First-principles data

r2SCAN gives Nb₈Os intermetallic in No. 139 a near-Fermi-level density of states (DOS, window half-width ≈ 0.2 eV) of 0.986 states/eV per atom. PBEsol gives Al3As2Sb in P-3m1 a near-Fermi-level density of states (DOS, window half-width ≈ 0.2 eV) of 0.323 states/eV per atom.